Computed values

1. monoclinic YSc2AlN4 (yttrium scandium aluminum nitride) (C2, No. 5), biaxially strained by +0.75% in the (100) plane: PBEsol calculated smallest valence-to-conduction band gap at the same k-point 0.269 eV